Computed values

crystal; case; theory; remark; E_a from the adsorbed reactant [eV]
the reaction MoO2Br2* → MoOBr2* + O* on Mo(110) precovered with 10.7 H per nm²; 1.12 nm² cell; r²SCAN+rVV10//rev-vdW-DF2; "the same calculation in rev-vdW-DF2 missed its lab check on clean surfaces' barriers; it may split as it lands; the layer rearranges into a higher form than its reference, and a lower one may exist"; 0.49
surface reaction SiH2N(C(CH3)(NCH3))(CH3)(ads) → SiHN(C(CH3)(NCH3))(CH3)(ads) + H(ads) on Ru(0001); -; optB88-vdW//rev-vdW-DF2; the same calculation in rev-vdW-DF2 missed its lab check; 0.04
the reaction W(CH3NCH2)* → W* + CH3NCH2* on Si-terminated tetragonal WSi2(112); -; RPBE//rev-vdW-DF2; an earlier saddle may be higher; 1.65
elementary step CHCCCH2CHCO* + * → CHCCCH2CHC* + O* on Rh(211); -; RPBE//rev-vdW-DF2; -; 1.48